DFT results

Calculations on Ga2TiO5 (space group C2/c) with DFT (r2SCAN) yield a calculated band gap of 2.82 eV.
With r²SCAN+rVV10, we obtain for ZrAs2O5 (space group P-1) a calculated band gap of 3.67 eV.
With r²SCAN+rVV10, we obtain for RhInSb2 (space group P21/c) a calculated band gap of 0.00 eV.
With r²SCAN+rVV10, we obtain for PbNd2Si2Se8 (space group Cc) (remark: 4f levels left out) a calculated band gap of 2.00 eV.
With DFT (r2SCAN), we obtain for Hf3BN5 (space group Pbam) a calculated band gap of 1.05 eV.
Calculations on GeRuTeO7 (space group P21/c) with r²SCAN+rVV10 yield a calculated band gap of 0.84 eV.
Calculations on Ni2AlZr2N5 (space group Amm2) with DFT (r2SCAN) yield a calculated band gap of 0.00 eV.
With DFT (r2SCAN), we obtain for Sc2Ti2O7 (space group Amm2) a calculated band gap of 3.21 eV.
Calculations on Zn2GaO3(NO3) (space group P-62m) with r²SCAN+rVV10 yield a calculated band gap of 0.73 eV.
Calculations on Y3CrN5 (space group P4/nmm) (spin polarization neglected) with DFT (r2SCAN) yield a calculated band gap of 1.09 eV.
Calculations on BaGeIrO6 (space group P312) with hybrid DFT (HSE06) yield a calculated band gap of 1.65 eV.
Calculations on NaLaRe2O6 (space group Pmc21) with hybrid DFT (HSE06) yield a calculated band gap of 2.33 eV.